{"compound": "BaBi3O4SeI", "space_group": "P4/nmm, tetragonal", "method": "r2SCAN with the gap of HSE06, with independent particles", "film's extinction coefficient k at 248 nm": 1.77, "film's refractive index n at 248 nm": 2.87}
{"compound": "Li3PbBi3Te7 (lithium lead bismuth telluride)", "space_group": "R3, rhombohedral", "method": "HSE06", "calculated least direct gap [eV]": 1.53}
{"compound": "WN2", "space_group": "P-6m2", "method": "r2SCAN", "shear modulus [GPa]": 241, "Young's modulus [GPa]": 597}
{"compound": "MgNi2Pb intermetallic", "space_group": "Fm-3m, cubic", "method": "r2SCAN", "energy of formation [eV/atom]": 0.02}
{"compound": "Rb2KAg9Au6 intermetallic", "space_group": "P6/mmm, hexagonal", "system": "(11-22) slab", "method": "r2SCAN", "surface energy [J/m2]": 0.70}
{"compound": "Sn6Ge7Te10S3", "space_group": "R3, rhombohedral", "method": "HSE06", "calculated band gap [eV]": 0.81}
{"compound": "hexagonal Na3P", "space_group": "P63/mmc, hexagonal", "method": "r2SCANh", "calculated band gap [eV]": 1.38}
{"compound": "Mg2ZnAs2 (magnesium zinc arsenide)", "space_group": "I41/acd, tetragonal", "system": "(112) slab", "method": "r2SCAN", "ionization energy [eV]": 4.39}
{"compound": "SbOSe", "space_group": "C2/m, monoclinic", "method": "r2SCAN+rVV10", "net moment [μB/atom]": 0.00}
{"compound": "Mg2TaN3", "space_group": "Cmc21", "method": "PBE0", "volume [Å³/atom]": 13.2}
{"compound": "HgCd2BeTe4 (mercury cadmium beryllium telluride)", "space_group": "P-4m2, tetragonal", "system": "carriers: holes", "method": "a model fitted to full electron-phonon transport (PBEsol, on bands fitted to HSE06's, with spin-orbit coupling)", "best power factor with holes, as a mean over directions, by a model fitted to full matrix elements [μW/(cm K²)]": 8.1}
{"compound": "ScMg3P3", "space_group": "R3m", "method": "HSE06", "calculated band gap [eV]": 2.49}
{"compound": "hexagonal YGaO3", "space_group": "P63cm, hexagonal", "system": "temperature: 300, mass of: Ga, mass: 114.8", "method": "Boltzmann equation in r2SCAN, with Ga's mass set to 114.8", "mean lattice thermal conductivity at 300 K by the Boltzmann equation in r2SCAN, with one element's mass changed [W/(m K)]": 10.62, "lattice thermal conductivity in its best direction at 300 K by the Boltzmann equation in r2SCAN, with one element's mass changed [W/(m K)]": 13.30, "lattice thermal conductivity in its worst direction at 300 K by the Boltzmann equation in r2SCAN, with one element's mass changed [W/(m K)]": 9.28, "ratio of the best direction's lattice thermal conductivity to the worst's at 300 K by the Boltzmann equation in r2SCAN, with one element's mass changed": 1.43, "mean lattice thermal conductivity with one isotope of each element at 300 K by the Boltzmann equation in r2SCAN, with one element's mass changed [W/(m K)]": 10.72, "mean width of the phonons, as a share of their frequency, at 300 K by the Boltzmann equation in r2SCAN, with one element's mass changed [%]": 2.68}
{"compound": "rock salt ScO", "method": "r2SCAN", "density [g/cm³]": 4.60, "energy above competing phases [meV/atom]": 98, "states at Fermi level [per eV per atom]": 0.45}
{"compound": "CaMnGe", "space_group": "Pnma", "method": "r2SCAN", "shear modulus [GPa]": 46, "Young's modulus [GPa]": 109}
{"compound": "FeZnGa2 intermetallic", "space_group": "P42/mnm, tetragonal", "system": "double counting: fixed, bands: r2scan, kelvin: 600", "method": "r2SCAN+DMFT at 600 K with a fixed double counting, paramagnetic, with an assumed rate for phonons", "resistivity at 600 K by DMFT [μΩ cm]": 220}